DFT results

When ordered InP0.2As0.4Sb0.4 (R3m) (-1.5% biaxial strain in the (0001) plane) is calculated with PET-OMat-S (machine-learned potential), the V/N is 31.1 A^3/atom.